LDA gives a Te_P center in Mg2Sn2PAs3 (C2) (site fraction 1/4) (remark: doubtful: it includes the strain energy of another functional's geometry) a substitutional energy of 0.5 eV.